First-principles data

HSE06 predicts that O vacancy with added S near the amorphous SiO$_{2}$/amorphous InGaZnO$_{4}$ interface (3.3 Å into the amorphous InGaZnO4 from interface 1) (remark: one site in one model) has a net spin moment (charge state +2) of 0.00 μB, a length of the S atom's shortest bond, to O (charge state +2) of 1.639 Å and an intrinsic atomic orbital (IAO) charge of the S atom (charge state +2) of 0.18 e.
r²SCAN gives strontium interstitial in amorphous hydrogenated silicon, 10 at.% hydrogen (charge +2, mean over cells) (remark: a learned potential made the glass) a net spin moment (at the start of migration) of 0.0 μB, a distance from Sr to its nearest atom (at the start of migration) of 2.44 Å and a strain energy of the glass (at the start of migration) of -0.16 eV.
HSE06 gives interstitial C near the interface of SiO2 on Si(001) (model 2) (1.3 Å into the Si from interface 1, bonded to 3 Si at charge +1, bonded to 3 Si at charge -2) (remark: one site in one model) a net spin moment (charge state -1) of 1 μB, a length of the C atom's shortest bond, to Si (charge state -1) of 1.759 Å, an intrinsic atomic orbital (IAO) charge of the C atom (charge state -1) of -1.20 e and a largest Hirshfeld spin of one atom, on Si (charge state -1) of 0.31 μB.
HSE06 gives Zr on Si's site near the interface of Hf0.5Zr0.5O2/SiO2 on Si(001) (0.8 Å into the amorphous SiO2 from interface 3, the second interface of SiO2 with Hf0.5Zr0.5O2, at a site bonded to 4 O) (remark: one site in one model) a net spin moment (charge state 0) of 0.00 μB, a length of the Zr atom's shortest bond, to O (charge state 0) of 1.901 Å and an intrinsic atomic orbital (IAO) charge of the Zr atom (charge state 0) of 1.61 e.
HSE06 predicts that interstitial-type F defect near the boundary of non-crystalline HfO$_{2}$ on non-crystalline InGaZn$_{4}$O$_{7}$ (6.1 Å into the amorphous InGaZn4O7 from interface 1, bonded to 1 In + 1 Zn at charge -1) (remark: one site in one model) has a net spin moment (charge state -1) of 0.00 μB, a length of the F atom's shortest bond, to Zn (charge state -1) of 2.089 Å and an intrinsic atomic orbital (IAO) charge of the F atom (charge state -1) of -0.67 e.
HSE06 gives an In vacancy near the Al$_{2}$O$_{3}$/As-terminated In$_{0.5}$Ga$_{0.5}$As(001) interface (8.4 Å into the In0.5Ga0.5As from interface 2, the lower As-terminated (001) face of In0.5Ga0.5As against Al2O3, at a site bonded to 4 As) (remark: one site in one model; the defect moves or rebonds away from this site) a net spin moment (charge state +1) of 0.00 μB and a shortest distance across the vacancy, As-As (charge state +1) of 2.46 Å.
HSE06 gives V_In near the HfO$_{2}$/In-terminated InAs(001) interface (1.0 Å into the InAs from interface 2, the lower cation-terminated (001) face of InAs against HfO2, at a site bonded to 2 As + 2 O) (remark: one site in one model; the defect moves or rebonds away from this site) a net spin moment (charge state +3) of 0.00 μB and a shortest distance across the vacancy, O-As (charge state +3) of 1.76 Å.
HSE06 predicts that an O vacancy with 2 N in place of 2 O beside it near the interface of amorphous Al2O3 on amorphous InGaZn4O7 (0.1 Å into the amorphous Al2O3 from interface 1) (remark: one site in one model; involves a charge at which two N have bonded as N2 or its anion) has a net spin moment (charge state +6) of 0.00 μB.
rev-vdW-DF2 on r2SCAN+rVV10 geometries gives one N atom on free-standing graphene with a divacancy whose 4 rim atoms each carry one H (at the transition state for passing through) a net spin moment of 1 μB.
HSE06 gives C_O with added H near the a-Al$_{2}$O$_{3}$/a-InGaZnO$_{4}$ interface (6.3 Å into the amorphous InGaZnO4 from interface 2) (remark: one site in one model; its depth differs with its charge) a net spin moment (charge state +1) of 0.00 μB.
HSE06 predicts that H at an interstitial site near the interface between (0001)-oriented 4H-SiC and its Al$_{2}$O$_{3}$ overlayer (4.6 Å into the amorphous Al2O3 from interface 2, the C face, (000-1), of 4H-SiC against Al2O3, bonded to 1 O at charge +1, bonded to 1 O at charge -1) (remark: one site in one model; involves a charge that breaks a bond of the interface's own; the H stays a proton, with its electrons on the stack's own atoms; its depth differs with its charge) has a net spin moment (charge state -1) of 0.00 μB, a length of the H atom's shortest bond, to O (charge state -1) of 1.009 Å and an intrinsic atomic orbital (IAO) charge of the H atom (charge state -1) of 0.39 e.
HSE06 predicts that a Ga vacancy holding 2 added H near the Al$_{2}$O$_{3}$-on-GaN(0001) interface (0.8 Å into the GaN from interface 1, the Ga face, (0001), of GaN against Al2O3) (remark: one site in one model) has a net spin moment (charge state +5) of 0.00 μB.
HSE06 predicts that a Si dangling bond (backed by two Si and one Ge, a model of the Pb1 centre) with P in place of the Si near the interface of Si$_{0.75}$Ge$_{0.25}$(001)/SiO$_{2}$ interface with Si$_{0.75}$Ge$_{0.25}$ pseudomorphically strained to Si (1.0 Å into the Si0.75Ge0.25 from interface 1) (remark: one site in one model) has a net spin moment (charge state 0) of 0.00 μB, a length of the P atom's shortest bond, to Si (charge state 0) of 2.253 Å and an intrinsic atomic orbital (IAO) charge of the P atom (charge state 0) of -0.29 e.
HSE06 gives Co on Si's site near the interface of pseudomorphic Si0.75Ge0.25 on Si(001) (2.1 Å into the Si0.75Ge0.25 from interface 1, at a site bonded to 4 Si) (remark: one site in one model) a net spin moment (charge state -2) of 3 μB, a length of the Co atom's shortest bond, to Si (charge state -2) of 2.307 Å, an intrinsic atomic orbital (IAO) charge of the Co atom (charge state -2) of 0.77 e and a largest Hirshfeld spin of one atom, on Co (charge state -2) of 2.25 μB.
HSE06 predicts that a C dangling bond (backed by three Si) with added H near the interface of nitrided SiO2 on 4H-SiC(11-20) (0.8 Å into the 4H-SiC from interface 1) (remark: one site in one model) has a net spin moment (charge state 0) of 0.00 μB.
HSE06 predicts that Sn on Ga's site with added H near the interface of amorphous HfO2 on amorphous InGa3Zn2O8 (1.2 Å into the amorphous InGa3Zn2O8 from interface 1) (remark: one site in one model; its depth differs with its charge) has a net spin moment (charge state 0) of 0.00 μB.